First-principles data

Crystal	Space group	System	Functional	Remark	Result
hexagonal Ti₂Ir₂SiGe	P6̄m2	-	MS-PBEl	-	DOS near EF (about ±0.4 eV) 0.632 states/eV per atom
tetragonal Y₂Co₃RuSi₄	P4̄m2	-	AM05	-	DOS near EF (about ±0.4 eV) 0.602 states/eV per atom; spin polarization P close to the Fermi level 3.17 %
trigonal MgPd₃Cu₂	P3̄m1	-	DFT (PBEsol)	-	DOS near EF (about ±0.4 eV) 0.257 states/eV per atom
orthorhombic Hf₂Zr₂RuRh₃	Amm2	(1+1) SL	DFT (LDA)	-	DOS near EF (about ±0.4 eV) 0.491 states/eV per atom
orthorhombic nickel monoboride (NiB)	Cmcm	-	LDA (VWN)	-	DOS near EF (about ±0.4 eV) 0.318 states/eV per atom
cubic Nb₃Co	Pm3̄n	-	DFT (LDA)	-	DOS near EF (about ±0.4 eV) 1.052 states/eV per atom
LaAuIn3	I4mm	-	hybrid DFT (HSE06)	-	DOS near EF (about ±0.4 eV) 0.247 states/eV per atom
Sc6HfZr	Pm	1 + 1 superlattice	DFT (r2SCAN)	doubtful: the average over energy may be far from the value at the Fermi level itself, and can even change the other way	DOS near EF (about ±0.4 eV) 1.430 states/eV per atom
Ta2Pd	I4/mcm	-	WC	-	DOS near EF (about ±0.4 eV) 0.883 states/eV per atom
CrNi4	I4/m	-	DFT (r2SCAN)	doubtful: a missing or small moment may come from starting with too little spin, or none	DOS near EF (about ±0.4 eV) 1.286 states/eV per atom
hexagonal ZrPd₂Ga	P6₃/mmc	-	SCAN	-	DOS near EF (about ±0.4 eV) 0.482 states/eV per atom
tetragonal ordered Hf₀.₅Ti₀.₅Ag	P4mm	(1+1) SL	DFT (r2SCAN)	doubtful: the average over energy may be far from the value at the Fermi level itself, and can even change the other way	DOS near EF (about ±0.4 eV) 0.464 states/eV per atom